Simulation summary

1. dissociation of SiHN(C(CH₃)(NCH₃))(CH₃)* into Me-amd* and SiH* on Ru(0001), Me-amd: N,N'-dimethylacetamidinate: optB88-vdW//rev-vdW-DF2 (remark: not checked against measurements) ΔE_rxn (species adsorbed separately) -0.15 eV